Formula, Symmetry, Case, Theory, Remark, Energy per atom relative to the bulk crystal at 0 K [eV atom⁻¹], Excess energy normalized by the nominal surface area at 0 K [J/m^2]
Pt-Al compound Pt₂Al₃, "P3̄m1, No. 164", "free-standing 1.06 nm thick (01-12) film, 15 atomic layers", DFT-r2SCAN, not checked against measurements, 0.315, 1.68
HfSi2, Cmcm, "free-standing 0.58 nm diameter [001] nanowire, 6 atoms per repeat, as Hf2Si4", PBEsol on rescaled r2SCAN geometries, not checked against measurements, 1.285, 1.88
TiSi₂ (titanium disilicide), "Cmcm, No. 63", "free-standing 1.36 nm diameter [100] nanowire, 36 atoms per repeat, as Ti12Si24", RPBE on rescaled r2SCAN geometries, not checked against measurements, 0.424, 1.59
TiAl (titanium aluminide), "P4/mmm, No. 123", "free-standing 1.16 nm thick (111) film, indices of the four-atom cell, 5 atomic layers", RPBE on rescaled r2SCAN geometries, not checked against measurements, 0.273, 1.54
Ni, Fm-3m, "free-standing 0.8 nm thick (111) film, 4 atomic layers", DFT-PBEsol, not checked against measurements, 0.371, 2.29
Ni₂Si (dinickel silicide), "Pnma, No. 62", "free-standing 1.05 nm thick (001) film, 18 atomic layers, both faces Ni-terminated and cut 0.64 Å above the next Si layer", PBEsol on rescaled r2SCAN geometries, not checked against measurements, 0.297, 2.35
TaC (tantalum carbide), "Fm3̄m, No. 225", "free-standing 1.34 nm thick (100) film, 6 atomic layers", RPBE on rescaled r2SCAN geometries, not checked against measurements, 0.134, 1.28